DFT results

Crystal; Space group; Functional; Net moment [μB per atom]
Gd2Ir2Be; No. 71; DFT (r2SCAN); 2.90
CoGe2F6; No. 15; r2SCAN+U; 0.33